First-principles data

When Ca2Hf2ON3 (R-3m, No. 166) is calculated with DFT-r2SCAN, the net moment is 0.00 μB/atom.
We ran DFT-r2SCAN on ordered K0.5Na0.5PbMgInSe4 (C2/m, No. 12) and found that its net moment is 0.00 μB/atom.
When Na2Ca2N (R-3m, No. 166) is calculated with DFT-r2SCAN, the net moment is 0.00 μB/atom.
When CaCu4P2 (P42/mnm, No. 136) is calculated with DFT-r2SCAN, the net moment is 0.00 μB/atom.
When MnBeB3 (P2/m, No. 10) is calculated with DFT-r2SCAN (remark: the magnetic order is undecided), the net moment is 0.01 μB/atom.
When Na6Cd9TiSn2O18 (C2, No. 5) is calculated with DFT-r2SCAN, the net moment is 0.00 μB/atom.
We ran r2SCAN+U on Na2CuTiO4 (C2/c, No. 15) and found that its net moment is 0.00 μB/atom.
We ran DFT-HSE06 on Cd2InSbS2 (Imm2) and found that its net moment is 0.00 μB/atom.
When Cd2InAsS2 (Cmc21) is calculated with DFT-HSE06, the net moment is 0.00 μB/atom.
When ordered AlAs0.25P0.75 (Amm2, No. 38) is calculated with r2SCAN+rVV10, the net moment is 0.00 μB/atom.
We ran DFT-r2SCAN on Cu4MgNb2Te8 (I-42m) and found that its net moment is 0.00 μB/atom.
We ran DFT-HSE06 on HgGa2SiP4 (Pmn21, No. 31) and found that its net moment is 0.00 μB/atom.
When DyZnGa (P63/mmc) is calculated with DFT-r2SCAN (remark: 4f moments left out), the net moment is 0.00 μB/atom.
When Zr3C2Cl2 (P3m1, No. 156) is calculated with DFT-r2SCAN, the net moment is 0.00 μB/atom.
When Y3C2 (R-3m) is calculated with DFT-r2SCAN, the net moment is 0.00 μB/atom.
When La6MgIn (P-6m2, No. 187) is calculated with DFT-r2SCAN (remark: the magnetic order is undecided), the net moment is 0.12 μB/atom.
When Ca5Sm2Rh (P21/m, No. 11) is calculated with DFT-PBEsol (remark: 4f moments left out), the net moment is 0.00 μB/atom.
When V2Mo2O11 (P1, No. 1) is calculated with r2SCANh, the net moment is 0.00 μB/atom.
When ZnNi9O10 (P-1, No. 2) is calculated with r2SCAN+U, the net moment is 0.10 μB/atom.
We ran r2SCAN+rVV10 on PH7ClF3 (P1, No. 1) and found that its net moment is 0.00 μB/atom.
When BaAs2O6 (P-31m, No. 162) is calculated with DFT-HSE06, the net moment is 0.00 μB/atom.
We ran DFT-r2SCAN on NbTcN (P4/mmm, No. 123) and found that its net moment is 0.00 μB/atom.
When Ga4OSe4 (P2/m, No. 10) is calculated with DFT-r2SCAN, the net moment is 0.00 μB/atom.
When TmPdSn (Pnma, No. 62) is calculated with DFT-r2SCAN (remark: 4f moments left out), the net moment is 0.00 μB/atom.